Calculated properties

formula	case	method	remark	binding energy (positive if bound) relative to interstitial H 9.5 Å into the Si0.75Ge0.25 (Fermi level at the VBM of Si0.75Ge0.25) [eV]	binding energy (positive if bound) relative to interstitial H 9.5 Å into the Si0.75Ge0.25 (Fermi level at mid-gap of Si0.75Ge0.25) [eV]	binding energy (positive if bound) relative to interstitial H 9.5 Å into the Si0.75Ge0.25 (Fermi level at the CBM of Si0.75Ge0.25) [eV]
a Si dangling bond (backed by two Si and one Ge) with added H near the interface of SiO2 on Si0.75Ge0.25(110) strained to Si	0.9 Å into the Si0.75Ge0.25 from interface 2	HSE	one site in one model; a lower structure may be missing; this method missed its lab check	2.15	2.60	2.21